According to DD-PBE0 on HSE06 geometries, Ru incorporated on the Si sublattice (Ru_Si) in 3C-silicon carbide (space group F-43m, #216) (3C polytype, charge +1, spin 1/2, about D2d symmetry, nucleus: Si with 4 C at 1.88 to 1.89 Å, 6.17 Å from the atom with the most spin, mean of 4 alike) (remark: the isotropic part lacks core polarization) has an isotropic ²⁹Si hyperfine parameter A_iso of -1.76 MHz and a ²⁹Si anisotropic hyperfine parameter b (with A∥ = a + 2b) of -0.37 MHz.

According to DD-PBE0 on HSE06 geometries, the F-Al pair (F_O–Al_Si) in sinoite (disilicon dinitride oxide) (charge -1, spin 1/2, about C1 symmetry, nucleus: Si with 1 O at 1.63 Å and 3 N at 1.71 to 1.73 Å, 3.1 Å from the atom with the most spin) (remark: this charge is never the stable one; the isotropic part lacks core polarization) has an isotropic ²⁹Si hyperfine parameter A_iso of -32.8 MHz and a ²⁹Si anisotropic hyperfine parameter b (with A∥ = a + 2b) of -2.61 MHz.

At the HSE06 level, the Co-Sn pair (Co_i–Sn_Si) in silicon (charge +1, spin 1, about C2v symmetry, nucleus: Si with 4 Si at 2.35 to 2.36 Å, 4.48 Å from the atom with the most spin, mean of 2 alike) (remark: the isotropic part lacks core polarization) shows an isotropic ²⁹Si hyperfine parameter A_iso of -3.59 MHz and a ²⁹Si anisotropic hyperfine parameter b (with A∥ = a + 2b) of -0.44 MHz.

At the HSE06 level, Pd incorporated on the Si sublattice (Pd_Si) in zincblende GeSi (an ordered alloy, charge -1, spin 1/2, about C1 symmetry, nucleus: Si with 4 Ge at 2.39 to 2.41 Å, 3.91 Å from the atom with the most spin) (remark: not the lowest state that a search found; the ground state is unsure; sensitive to the k-mesh; rough, as it's sensitive to the k-mesh; the isotropic part lacks core polarization) shows an isotropic ²⁹Si hyperfine parameter A_iso of -26.1 MHz and a ²⁹Si anisotropic hyperfine parameter b (with A∥ = a + 2b) of -3.24 MHz.